According to DFT (r2SCAN), Rh (space group P63/mmc) has a shear modulus of 148 GPa and an E of 377 GPa. Measurements on Rh (Fm-3m) find a shear modulus of 153 GPa. Measurements on Rh (fcc, Fm-3m) find a Young's modulus of 386 GPa.

At the DD-RSH-CAM with spin-orbit coupling level, CuGaGe2N4 (space group No. 82) shows an offset of the lowest direct gap above the band gap calculated with DD-RSH-CAM of 0.04 eV.

At the DFT (r2SCAN) level, the (10-13) facet of Co3BeAl2 (space group No. 164) (no spin) shows a work function Φ of 4.74 eV.

At the the study of a defect in HSE06 (with r2SCAN's lattice and size correction) level, N on O's site in KBa7V4O16TeI (space group P1) shows a depth of the defect donor level from the conduction band edge (HSE06 hybrid functional) of 2.32 eV, a defect acceptor ionization energy EA − EV calculated with HSE06 of 1.15 eV and a HSE06 energy separation between the deepest defect level and the nearest band edge of 1.15 eV.

At the DFT (r2SCAN) level, Y3Pd20Ge6 (space group Fm-3m) (face: (3 1 0)) shows a Wulff-averaged surface energy of 1.26 J/m^2, a flatness of the equilibrium crystal shape of 1, an elongation ratio of the Wulff shape of 1, a sphericity of the Wulff shape of 0.92 and an E_form (5 nm NP) of -0.509 eV per atom.

At the DFT (r2SCAN) level, the (121) facet of Sr2GaTaO6 (space group No. 87) shows an ionization potential of 5.52 eV.

At the DFT (r2SCAN) level, CoNi7Si8 (space group No. 2) shows an elongation ratio of the Wulff shape of 1.14, a flatness of the equilibrium crystal shape of 1.05, a Wulff-averaged surface energy of 1.95 J/m^2, an E_form (5 nm NP) of -0.290 eV per atom and a sphericity of the Wulff shape of 0.94.

According to r2SCAN+rVV10, the (111) facet of Sr3As4 (space group No. 43) has a surface energy γ of 0.68 J/m^2.

According to r2SCAN+U, FeIn2SnO6 (space group No. 73) has a formation energy from the elements of -1.84 eV per atom.

At the DFT-PBEsol level, Ag2AuSn (space group No. 59) shows a magnetization M of 0.00 μB/atom.

At the r2SCAN+rVV10 level, the (061) facet of K2Ag(HF2)I2 (space group No. 20) shows a surface energy γ of 0.27 J/m^2.

At the DFT (r2SCAN) level, ordered K2PdGe0.5Si4.5S12 (space group No. 85) shows a shear modulus of 10 GPa and an E of 24 GPa.

At the hybrid DFT (HSE06) level, AgInSiS4 (space group No. 82) shows a computed band gap Eg of 2.91 eV.

At the DFT (r2SCAN) level, PuBN2 (space group No. 167) shows a cell volume per atom of 11.9 Å3/atom.

At the DFT-PBEsol level, Zn3Re4Si5O6N10 (space group Pm) shows a magnetization M of 0.00 μB/atom.

At the r2SCAN+rVV10 level, ZrAl8C7 (space group No. 166) shows a compression modulus of 180 GPa.

At the DFT (r2SCAN) level, Nb2CN (space group No. 141) shows a magnetization M of 0.00 μB/atom.

At the DFT (r2SCAN) level, Sc2Ti3CN4 (space group No. 63) shows a computed band gap Eg of 0.00 eV.

At the DFT (r2SCAN) level, Sc3Hf6Co8 (space group No. 83) shows a compression modulus of 129 GPa.

At the DFT (r2SCAN) level, CsNi2B2 (space group No. 14) shows a computed band gap Eg of 0.00 eV.

At the r2SCAN+rVV10 level, Ac3TaO7 (space group No. 63) shows a conduction-band effective mass of 1.69 mₑ.

At the r2SCAN+rVV10 level, KY3Te4 (space group No. 166) shows a shear modulus of 21 GPa and an E of 55 GPa.

According to DFT (r2SCAN), the (10-1) facet of Ca2PbSnSi2O10 (space group No. 4) has a surface energy γ of 0.94 J/m^2.

At the DFT (r2SCAN) level, Yb5(PO4)3(OH) (space group No. 173) (remark: with spin-orbit coupling) shows a decomposition energy (negative if stable) of 66 meV/atom.